{"formula": "amorphous-phase InGaZnO4", "case": "O atom (bonded to 1 In and 2 Ga; 2.85 Å from the defect) at interstitial H (charge -1; as H on metal; nearest metals In at 1.8 Å, In at 2.0 Å, Ga at 3.0 Å, Ga at 3.0 Å and In at 3.1 Å)", "xc": "HSE06 on r2SCAN geometries", "remark": "such values missed their lab check; a learned potential made the glass; usually not the lowest form at this charge; includes a lasting rearrangement of the glass", "¹⁷O QCC (C_Q) [MHz]": 5.54}